Compound, System, Method, Remark, Result
"Si(100)-(2×1), with one H on each dimer atom", "band of the bend of CH bonded to two C and Hf (the 6th highest in wavenumber of 6 such; 2 modes per cell) at the reacting site after the step Si-H* + Hf(MeCp)2Me(OMe) → Si-Hf(MeCp)2(OMe)* + CH4, 1.2 nm² cell", rev-vdW-DF2, not checked against measurements; the product may have lower forms, "infrared intensity (per cell, field normal to the surface) 7.4 km/mol"
amorphous In-Ga-Zn-O (In:Ga:Zn = 10:1:1), "O atom (bonded to 2 In and 1 Zn; 3.59 Å from the defect) at an O vacancy with one H 2.3 Å away (charge -1; as H on metal; the missing O was bonded to 3 In; the metals nearest to the vacant site are In at 1.5 Å, In at 1.9 Å, In at 2.3 Å, In at 3.1 Å and In at 3.5 Å)", r2SCAN, "not checked against measurements; a learned potential made the glass; it may ionize in a larger cell; metals trap two of the electrons, and in HSE06 such forms are almost never as stable as charge +1; without the cell's charged background, about 0.2 eV higher per unit of positive charge; with the core hole its sign may differ", initial-state O 1s binding-energy shift (relative to its element's mean in the defect-free film) -0.64 eV; initial-state O 1s binding-energy shift (relative to the same atom without the defect) -0.14 eV
extra Rh atom in borosilicate glass with four B to 15 Si, "q = +3 e, Fermi level in mid-gap, arithmetic mean over the global-minimum sites of the cells", r2SCAN+rVV10 on r2SCAN geometries, not checked against measurements; the glass is a bond-switching model, solution energy (against bulk Rh) 10.86 eV; solution energy (against a free Rh atom) 5.07 eV
amorphous In-Ga-O with In:Ga = 1:2, "O atom (bonded to 1 In and 2 Ga; 3.88 Å from the defect) at an O vacancy (charge +2; the missing O was bonded to 1 In and 2 Ga; nearest metals Ga at 1.8 Å, In at 2.1 Å, Ga at 2.6 Å, Ga at 3.2 Å and In at 3.3 Å)", r2SCAN, such values missed their lab check; a learned potential made the glass; includes a lasting rearrangement of the glass, quadrupole coupling C_Q of ¹⁷O 6.44 MHz; field-gradient asymmetry η 0.14